First-principles data

Q: What does r²SCAN+rVV10 give for Ni5Ru4V4 in I4/m, #87?
A: The density of states within about 0.4 eV of the Fermi level is 0.890 states/eV per atom.

Q: What does r2SCAN give for NiCoFeB3 in Cm, #8?
A: The density of states within about 0.4 eV of the Fermi level is 0.398 states/eV per atom, the spin polarisation near the Fermi level is -6.03 % and the largest spin moment on one atom is 1.645 μB.

Q: What does HSE06 give for Cl substituting for C (4-fold site) in Al8C3N4 in R-3m (1 in 12)?
A: The density of states within about 0.4 eV of the Fermi level is 0.084 states/eV per atom.

Task: estimate the r2SCAN result for GaMn2Ta in P4/mmm, #123.
Answer: density of states within about 0.4 eV of the Fermi level 0.614 states/eV per atom, spin polarisation near the Fermi level -11.64 % and largest spin moment on one atom 2.110 μB